Computed values

cubic In2Pt(311) surface [Fm-3m], 5.8 Å film by HSE06 => density of states within about 0.2 eV of the Fermi level 0.534 states/eV per atom